DFT results

Zr3Si3N8 [R-3m] by BLYP => conduction-band effective mass 0.55 m₀
2H-WSe2 [P63/mmc], -1% biaxial strain in the (0001) plane by GLLB-SC => conduction-band effective mass 0.43 m₀
orthorhombic CsPbSnBr5 [Fmmm, #69] by PBE (remark: doubtful) => conduction-band effective mass 0.47 m₀
Pb3ZrTi2O9 [Pm] by PBEsol (remark: doubtful) => conduction-band effective mass 1.01 m₀
Ga4TeSeS2, sheet, +4% biaxial strain in its plane by r2SCAN+D3(BJ) => conduction-band effective mass 0.20 m₀
orthorhombic Mg5ZnO6 [Cmmm, #65], at 2.5 GPa by PBEsol => conduction-band effective mass 0.33 m₀
orthorhombic Ag3PS4 [Pmn2_1, #31] by LDA => conduction-band effective mass 0.22 m₀
10H-ZnS [P6_3mc, #186], +1.6% biaxial strain in the (0001) plane, other dimensions held by r2SCAN => conduction-band effective mass 0.19 m₀; vs observed: unstrained ZnS (phase not stated): electron mass 0.28 m_e (300 K)
carobbiite (KF), +2% uniaxial strain along [001], other dimensions held by PBE+D3(BJ) => conduction-band effective mass 0.55 m₀
cubic Cs3Sb [Fm-3m] by PBE => conduction-band effective mass 0.17 m₀
monoclinic Zn3CdSn2O8 [Pm, #6], -2.4% uniaxial strain along [001] by AM05 => conduction-band effective mass 0.16 m₀
tetragonal NaLi2F3 [I4/mmm, #139], +2% uniaxial strain along [001] by PBE => conduction-band effective mass 0.72 m₀
hexagonal BN, +2% biaxial strain in the (0001) plane, other dimensions held by LDA => conduction-band effective mass 0.50 m₀
monoclinic LuAlS3 [C2/m, #12] by PBE (remark: doubtful) => conduction-band effective mass 0.58 m₀
rhombohedral MgCd3SSe3 [R3m, #160], +5.4% shear strain between [1-100] and [11-20] by PBEsol => conduction-band effective mass 0.10 m₀
α-BeCl2 by PBE+D3(BJ) (remark: doubtful) => conduction-band effective mass 0.67 m₀
HgCd2S2Se [P3m1] by r2SCAN => conduction-band effective mass 0.07 m₀
Sn3SSe5, two-dimensional crystal, +1% biaxial strain in its plane by r2SCAN (remark: doubtful) => conduction-band effective mass 0.34 m₀
monoclinic MgZnSi2N4 [P2_1, #4], -3% uniaxial strain along [001] by PBE => conduction-band effective mass 0.35 m₀
tetragonal In4Ga3AlN8 [P-4, #81], +3% biaxial strain in the (001) plane by PBEsol => conduction-band effective mass 0.07 m₀
rocksalt MgS [Fm-3m, #225] by AM05 => conduction-band effective mass 0.34 m₀
rhombohedral Li8SnO6 [R-3, #148], +2% biaxial strain in the (10-10) plane by PBE+D3(BJ) => conduction-band effective mass 0.57 m₀
Mg3Zn2Cd3Se8 [Pm], on the lattice of Mg3Zn2Cd3S8 by rSCAN => conduction-band effective mass 0.13 m₀
orthorhombic ScLuAl2O6 [Pmma, #51], at 4 GPa by PBEsol => conduction-band effective mass 1.40 m₀
monoclinic ScInO3 [Cm, #8] by PBE => conduction-band effective mass 0.32 m₀
ScGaO3 [R3c], -3% uniaxial strain along [0001] by PBE => conduction-band effective mass 0.53 m₀
monoclinic TaNbO5 [Pm, #6], +2% biaxial strain in the (010) plane by PBE => conduction-band effective mass 0.78 m₀
monoclinic Hf2ZrTiS8 [P2/m, #10], -1% biaxial strain in the (001) plane by PBE+D3(BJ) (remark: doubtful) => conduction-band effective mass 0.55 m₀
rocksalt RbI by AM05 => conduction-band effective mass 0.35 m₀; vs observed: electron mass 0.72 m_e (polaron mass, low temperature, cyclotron resonance)
rhombohedral In3Ga2P5 [R3m, #160], -3% biaxial strain in the (0001) plane by LDA => conduction-band effective mass 0.07 m₀
BiF5 [P63/mmc] by optB88-vdW => conduction-band effective mass 0.48 m₀
trigonal In3GaSe2S2 [P3m1, #156], -2.4% biaxial strain in the (0001) plane by PBE+D3(BJ) => conduction-band effective mass 0.14 m₀